clean Si(100)-p(2×2) asymmetric-dimer surface after addition of 10.2 Cl/nm², one impact of a neutral 35 eV Ar atom, perpendicular incidence, path 1.55 Å from one Cl lying 0.7 Å below the top and 1.81 Å from a second Cl lying 1.9 Å below the top, slab temperature 0 K by r2SCAN+rVV10 on r2SCAN geometries (remark: not checked against measurements; a longer run might end differently; one trajectory, not a mean) => lasting energy change (of the relaxed slab and whatever left it, at rest, over the untouched slab and the free projectile) 4.12 eV
monoclinic HfO2 (P21/c, no. 14), Nb_Hf–V_O center, charge +2, spin 1/2, on the O site with 3 Hf at a mean 2.08 Å, about C1 symmetry, nucleus: Nb with 6 O at 1.92 to 2.24 Å, part of the defect and with the most spin by r2SCAN on HSE06 geometries => net spin on the atom (in its Voronoi cell) 0.501 electrons
polar orthorhombic (Pca21) HfO2 with Ce on 12.5% of the cation sites, εxx = εyy = 0% referred to the polar phase's (001) plane, this phase's own lowest-energy orientation, one SQS realization, Hf28Ce4O64 by r2SCAN+rVV10 => volume per cation site 34.14 Å³, mean in-plane stress (positive if tensile) 0.0 GPa
protolytic ligand substitution of ZrF4(g) with CH3CH(CH3)OH(g) that produces Zr(CH3CH(CH3)O)F3(g) and releases HF(g) by ωB97M-V//ωB97X-D3(BJ) => Eckart tunneling factor at the highest transition state (100 °C) 1, Eckart tunneling factor at the highest transition state (200 °C) 1, Eckart tunneling factor at the highest transition state (300 °C) 1, Eckart tunneling factor at the highest transition state (400 °C) 1
hexagonal La2O3, Cr_La, total spin moment of 0 μB in the +3 charge state and 1 μB in the +2 charge state by r2SCAN + one-dimensional multiphonon theory with HSE06 coupling (remark: the host also self-traps holes; such values missed their lab check badly, and real capture can be far faster) => direct multiphonon capture cross-section at 300 K (hole capture at charge +2) 1.7e-18 cm²
the reaction Ni(CH2CHCH2)Cp(g) + 2 Al(CH3)3(g) → NiAl(s) + 1/8 Al(CH3)2Cp(g) + 7/8 Al(CH2CHCH2)(CH3)2(g) + CpH(g) + 15/8 C2H4(g) + 7/4 H2(g) by rev-vdW-DF2 (remark: this method missed its lab check, putting depositions too far uphill) => electronic reaction energy 0.18 eV, reaction free energy with each gas at 1 bar (200 °C) -1.35 eV, reaction free energy with each gas at 1 bar (300 °C) -1.62 eV, reaction free energy with each gas at 1 bar (400 °C) -1.88 eV
clean GaAs(110) surface, surface Ga atom (bonded to 3 As, and to C of the adsorbate; 0.1 Å below the adsorbate-free surface's top heavy atom) beside the adsorbed product of the step AlMe3 → AlMe2* + Me*, adsorbate coverage of 0.74 per nm² by r2SCAN+rVV10 (remark: the product may have lower forms) => shortest bond length Ga-As 2.49 Å, longest bond length Ga-As 2.58 Å, bond length Ga-C (to the adsorbate) 1.97 Å
NiSi2 (Fm-3m, no. 225), W_Si, Δμi ≤ 0 and vacancy E_f ≥ 0 as the only bounds on the rich limits, no limits from other compounds by r2SCAN meta-GGA (remark: not checked against measurements) => solution energy (Ni-rich, W from bulk W) 1.54 eV, solution energy (Si-rich, W from bulk W) 1.70 eV
wurtzite ZnO(10-10) bearing 11.9 F per nm² after fluorination, surface Zn atom (bonded to 2 O and 2 F, and to F of the adsorbate; 2.7 Å below the adsorbate-free surface's top heavy atom) beside reacted ClF3 (split into ClF2 (on O and Zn) and F (on Zn)), adsorbate coverage of 0.75 per nm² by HSE06 ΔSCF on r2SCAN+rVV10 geometries (remark: its lab check passed, but had no case like this; the surface is metastable, as it has a lower form; its calibration, in a metal, may not carry over; other products may be lower) => core-level Zn 2p3/2 binding energy (from the vacuum level of the adsorbate-free surface, calibrated to one measured line) 1029.16 eV
Zr-site Re in amorphous Ni50Zr50, mean value over the sites sampled by PBEsol on r2SCAN geometries (remark: not checked against measurements; a learned potential made the glass; only 1 site gave a value; sites were chosen for an easy hop of the host's atom) => barrier to hop into a neighbouring Zr vacancy 1.05 eV
amorphous GaZnO_x (Ga/Zn = 1/5), O atom (bonded to 2 Ga and 1 Zn; to 2 Ga and 2 Zn without the defect; 2.68 Å from the defect) at an O vacancy holding one H (charge +1; as H on metal; the missing O was bonded to 1 Ga and 2 Zn; nearest metals Zn at 1.7 Å, Zn at 1.8 Å, Ga at 2.9 Å, Zn at 3.0 Å and Zn at 3.5 Å) by r2SCAN meta-GGA (remark: such values missed their lab check; a learned potential made the glass) => quadrupole coupling C_Q of ¹⁷O 4.47 MHz, field-gradient asymmetry η 0.68
Hf at one Ti site 4.2 Å deep in the TiN(100) slab by rev-vdW-DF2 => height of Hf above the clean surface's top atoms -4.25 Å, displacement of Hf from the lattice site 0.00 Å, distance from Hf to the nearest N 2.15 Å, distance from Hf to the nearest Ti 3.00 Å, Bader charge of Hf 1.98 e, largest displacement of a host atom 0.07 Å
amorphous InZnO_x (In/Zn = 2/1), Zn atom (bonded to 4 O; 2.95 Å from the defect) at an O vacancy holding one H (charge -1; as H on metal; the missing O was bonded to 3 In; nearest metals In at 1.9 Å, In at 2.0 Å, In at 2.7 Å, Zn at 3.0 Å and Zn at 3.1 Å) by r2SCAN meta-GGA (remark: such values missed their lab check; a learned potential made the glass; it may ionize in a larger cell; metals trap two of the electrons, and in HSE06 such forms are almost never as stable as charge +1) => quadrupole coupling C_Q of ⁶⁷Zn -15.9 MHz, field-gradient asymmetry η 0.23
borosilicate glass with four B to 15 Si (modelled as Si30B8O72), reaction B-O + H2 → B-H + H-O of one molecule with one B-O bond, at one 1.36 Å bond picked as typical, with the attacked B bonded to 3 O, and the leaving O to 1 B and 1 Si at an angle of 149° to the bond, before the molecule comes by r2SCAN+rVV10 (remark: the glass is a bond-switching model) => Bader charge of the attacked B 2.44 e, Bader charge of the leaving O -1.63 e
wurtzite BeO (P63mc), Ga on Be's site, charge -1, no free-carrier scattering, 1e20 defects/cm³, averaged over directions by HSE06 (partly with r2SCAN force constants) + T-matrix and Boltzmann transport (remark: the same calculation in r2SCAN missed its lab check on dopants that give free carriers; the defect's scattering is probably a little low) => lattice thermal conductivity at 300 K (with only the defect's force-constant change) 136 W/(m K)
Q³ α-cristobalite SiO2(101) surface (4.9 SiOH nm⁻²), band of the antisymmetric C-H stretch of CH3 bonded to Si (4 modes per cell) at the reacting site after the step O-H* + SiMe3(NC4H8) → O-SiMe2(NC4H8)* + CH4, cell covering 1.6 square nanometres by rev-vdW-DF2 (remark: the product may have lower forms) => mean length of the stretching bonds 1.103 Å
CaF2 (Fm-3m, no. 225), O_F–Y_Ca center, lowest-energy configuration for each charge state by HSE06 hybrid DFT (remark: the supercell may bias an open shell's anisotropy; not checked against measurements) => lowest principal value of the elastic dipole (positive if it expands the crystal) (charge +1, Fermi level at the valence band top) -1.2 eV, middle principal value of the elastic dipole (positive if it expands the crystal) (charge +1, Fermi level at the valence band top) 1.8 eV, highest principal value of the elastic dipole (positive if it expands the crystal) (charge +1, Fermi level at the valence band top) 2.4 eV
elementary step RuF5* → RuF4* + F* on Zn-covered Ru(0001) with 15.7 preadsorbed Zn atoms per nm², 1.02 nm² of surface per periodic cell by harmonic transition-state theory on rev-vdW-DF2 (remark: this method missed its lab check on clean surfaces' barriers; an adsorbed state may be short-lived; it may split as it lands; may be too fast, as any rise to the separated fragments isn't counted) => log10 of the forward rate constant in s⁻¹ (200 °C) 9.6, log10 of the forward rate constant in s⁻¹ (300 °C) 9.9, log10 of the forward rate constant in s⁻¹ (400 °C) 10.1
Si2Cl6 on Si-terminated tetragonal MoSi2(112) with 2.4 (CH3)3CN nm⁻² preadsorbed, 1.65 nm² of surface per periodic cell by r2SCAN+rVV10//rev-vdW-DF2 (remark: the same calculation in rev-vdW-DF2 missed its lab check on clean surfaces) => adsorption energy (negative if bound) -0.53 eV
gas-phase dissociative electron attachment e⁻ + MnCp(CO)(N2) → Mn(CO)(N2)⁻ + Cp by ωB97M-V//ωB97X-D3(BJ) (remark: not checked against measurements; a ground state's spin is unsure; spin-contaminated) => thermochemical threshold energy at 0 K 2.83 eV
an antiparallel bilayer of H-WTe2 in AbA CbC stacking, sites lettered from the bottom, anions in capitals by optB86b-vdW (remark: not checked against measurements) => interlayer shear mode of rigid layers 7.9 cm-1, interlayer breathing mode of rigid layers 19.7 cm-1
corundum (Al2O3), Y_Al–Zn_Al center, charge +1, spin 1, about C1 symmetry, nucleus: Y with 8 O at 2.07 to 3.03 Å, part of the defect, 3.09 Å from the atom with the most spin by HSE06 hybrid DFT => net spin on the atom (in its Voronoi cell) 0.009 electrons, net s spin on the atom (in its PAW sphere) 0.002 electrons, net p spin on the atom (in its PAW sphere) 0.014 electrons, net d spin on the atom (in its PAW sphere) 0.010 electrons, net f spin on the atom (in its PAW sphere) 0.003 electrons
reaction Al(iPr-amd)* → Al* + iPr-amd* on Al/Cu-terminated η2-CuAl(001) (axes b < c < a), iPr-amd: N,N'-diisopropylacetamidinate by r2SCAN+rVV10//rev-vdW-DF2 (remark: the same calculation in rev-vdW-DF2 missed its lab check) => activation barrier from the adsorbed reactant 0.80 eV
zinc-blende AlP, F_i, charge state -1, free-carrier scattering neglected, defect concentration 1 × 10²⁰ cm⁻³ by HSE06 (partly with r2SCAN force constants) + T-matrix and Boltzmann transport (remark: the same calculation in r2SCAN missed its lab check on dopants that give free carriers; the defect's scattering is probably a little low; rough, as an atom is too loosely held to be harmonic) => mean phonon-defect scattering rate from the force-constant change alone (1 THz) 0.34 ns⁻¹, mean phonon-defect scattering rate from the force-constant change alone (1.5 THz) 7.3 ns⁻¹, mean phonon-defect scattering rate from the force-constant change alone (2 THz) 85 ns⁻¹, mean phonon-defect scattering rate from the force-constant change alone (3 THz) 120 ns⁻¹, mean phonon-defect scattering rate from the force-constant change alone (4 THz) 100 ns⁻¹, mean phonon-defect scattering rate from the force-constant change alone (6 THz) 61 ns⁻¹
monoclinic (P21/c) Hf0.5Zr0.5O2 with Al on 6.25% of the cation sites, Ti on 3.12% of the cation sites and compensating vacancies on 1.56% of the O sites, stress-free, one quasi-random Zr15Hf14Al2TiO63 cell by r2SCAN+rVV10 => density 7.516 g/cm³, effective polar phonon frequency 341 cm-1
4H-SiC(000-1), with one H on each top C atom, after adsorbing 3.1 HF per nm², 0.98 nm² cell by RPBE//r2SCAN+rVV10 (remark: a rebuilt layer, which a real surface needn't reach; on the hexagonally stacked one of this polytype's two terraces; r2SCAN+rVV10 missed its lab check on level shifts) => shift of the vacuum level from the unmodified surface (against the potential deep in the slab) 0.83 eV
the product complex of the gas-phase protolysis TaCp(CO)4 + CH3OH → Ta(CH3O)(CO)4 + CpH, singlet by ωB97X-D3(BJ) => Ta-C distance (bond that the reaction breaks) 2.85 Å, Ta-C Mayer bond order (bond that the reaction breaks) 0.37, H-O distance (bond that the reaction breaks) 2.59 Å, H-O Mayer bond order (bond that the reaction breaks) 0.00, Ta-O distance (bond that the reaction forms) 1.94 Å, Ta-O Mayer bond order (bond that the reaction forms) 0.98
gaseous Si(NMe2)3(OMe), name: tris(dimethylamino)(methoxy)silane by binary-encounter-Bethe (BEB) theory on G0W0 levels//ωB97X-D3(BJ) (remark: not checked against measurements) => electron energy at the peak of the ionization cross section 74 eV
elementary step HCHO* ⟶ HCO* + H* on an Ir(111) surface precovered with hexafluoroacetylacetonate at 1.9 nm⁻², 1.61 nm² cell, hfac: hexafluoroacetylacetonate by rev-vdW-DF2 (remark: this method missed its lab check on clean surfaces' barriers; the saddle is mainly another motion than the bond's breaking) => activation barrier from the adsorbed reactant 0.27 eV, reverse activation barrier from the separately adsorbed products 0.82 eV
yttrium-doped HfO2 in the polar Pca2_1 phase, Y on 12.5% of cation sites with compensating V_O on 3.12% of O sites, (001) epitaxial film, biaxial strain of +2%, alloy modelled by one Hf28Y4O62 SQS, spatially uniform switching where the spacer layers turn polar and the polar layers turn into spacers by DFT-LDA (remark: not checked against measurements) => switching barrier 43.8 meV per formula unit, energy of the reversed state relative to the start, with the dopants left in place 32.0 meV per formula unit, spontaneous polarization (half the charge switched along c) 41.9 μC/cm²
cubic BAs (F-43m), interstitial Ta, in the lowest form on its migration path by DFT (PBEsol) (remark: a rival form or path lies close; not checked against measurements) => lowest principal value of the elastic dipole (positive if it expands the crystal) (charge 0) 13.9 eV, middle principal value of the elastic dipole (positive if it expands the crystal) (charge 0) 13.9 eV, highest principal value of the elastic dipole (positive if it expands the crystal) (charge 0) 29.8 eV
(10-10)-oriented AlN functionalized with a single NH2 at every surface Al site and a single H at every surface N site, reaction N-AlMeCl* + NH2 → N-AlCl(NH2)* + Me (ligand's substitution by a radical; following N-H* + AlMe2Cl → N-AlMeCl* + CH4; the grafted Al is bonded to one N and one NH2 of the surface), calculated in a cell of 0.93 square nanometers by r2SCAN+rVV10 => calculated gap of the thin slab with its surface states (before the step) 4.19 eV, calculated gap of the thin slab with its surface states (after the step, with any gaseous product gone) 4.05 eV